DFT results

trigonal SnPtS$_{2}$Te$_{2}$ [P3m1, trigonal], Cl-on-S substitution (site 1 of 2), 1/8 substitution by HSE06+D3(BJ) => density of states within about 0.4 eV of the Fermi level 0.293 states/eV per atom
tetragonal BeCdSe$_{2}$ [P$\bar{4}$m2, tetragonal], neutral missing Cd atom, cell size N$_{atoms}$ = 32 by PBEsol+D3 (remark: doubtful: the moment doesn't fit the electron count, so bands are partly filled on this k-mesh) => net spin moment of the cell 1.525 μB, largest spin moment on one atom 0.133 μB
TaNiGa [F-43m] by HSE => computed widest gap near the Fermi level 0.482 eV, computed gap between filled and empty levels 0.482 eV
triclinic Sb$_{4}$S$_{2}$SeTe$_{3}$ [P1, triclinic], Br-on-Se substitution, 1/4 substitution by HSE06+D3(BJ) => computed widest gap near the Fermi level 0.700 eV, computed gap between filled and empty levels 0.000 eV